Computed values

PBEsol ΔSCF on r2SCAN+rVV10 geometries gives a surface Ti atom (bonded to 7 Si, and to N of the adsorbate; level with the adsorbate-free surface's top heavy atom) beside intact adsorbed N2O on bare (001) surface of C54-TiSi2 (at a coverage of 0.64/nm²) (remark: its lab check passed, but had no case like this; the thin slab distorts; the surface is metastable, as it has a lower form; at best metastable, as a reacted form is lower) a Ti 2p3/2 core-level shift with respect to the substrate line of 0.50 eV.